HISS run on GdYSc2O6 (Pmn21) finished: hole mass (harmonic mean over directions) = 0.974 m_e, shear modulus (Hill average) = 94.81 GPa, Young's modulus (Hill average) = 243.1 GPa, highest zone-centre vibration of the computed cell = 689.9 cm⁻¹, largest spin moment on one atom = 6.925 μB, energy of mixing from GdScO3 and YScO3 in the Pnma structure = 0.594 meV/atom